First-principles data

Substitutional Hg on the Au site (Hg_{Au}) in Ag5 Au1 Y6 (P2/m) (1/4 substitution) was studied in DFT-r2SCAN, where its lattice constant a equals 5.124 Å, its lattice parameter b equals 7.234 Å, its lattice parameter c equals 8.097 Å, its mean dopant-site bond length (CN = 8) equals 3.168 Å and its per-atom volume change ΔV/V_0 equals 0.446 %.